Simulation summary

According to PBEsol, ordered Ga$_{0.75}$Al$_{0.25}$P$_{0.75}$As$_{0.25}$ (space group Cm, no. 8) has a smallest first-neighbour distance of aluminum of 2.373 Å and a longest Al–X distance (X = first-shell neighbor) of 2.447 Å. At the PET-OMat-S (machine-learned potential) level, MnZn$_{2}$Te$_{3}$ (space group Cm, no. 8) (uniaxial strain ε = -0.8% along [100]) shows a V/N of 30.1 Å^3/atom. At the PBE level, ordered BaZr$_{0.5}$Hf$_{0.5}$O$_{3}$ (space group P4/mmm, no. 123) shows a theoretical density of 7.082 g/cm3, an average nearest-neighbor distance ⟨d$_{NN}$⟩ of 2.278 Å, an a-axis lattice constant of 5.966 Å, a unit-cell parameter c of 4.218 Å and a mean Hf-site bond distance (CN = 6) of 2.102 Å. As measured, unstrained AlSb (zincblende, F-43m) has a smallest direct gap of 2.2 eV (300 K). According to HSE06@PBE, AlSb (aluminum antimonide) (space group F$\bar{4}$3m, no. 216) (-1.5% isotropic strain within the (110) plane) has a theoretical minimum direct energy gap of 2.041 eV.